## HF-adsorbed anatase TiO2(001) (10.9 HF/nm², initially bare), 1.28 nm² surface cell
r²SCAN+rVV10 results
remark: a rebuilt layer, which a real surface needn't reach; from a provisional projection; the starting surface has a lower form
mean F-Ti ICOHP for added fluorine bonded to 1 Ti: -5.41 eV
⟨ICOBI⟩(F–Ti), added F, CN_Ti = 1: 0.76